Simulation summary

SeO₃ in P4̄2₁c, #114, at 4 GPa; TASK (remark: doubtful); hole mass (harmonic mean over directions) 6.636 m_e
Ba5SrTi4O14 in Amm2; r²SCAN-L (remark: doubtful); hole mass (harmonic mean over directions) 1.493 m_e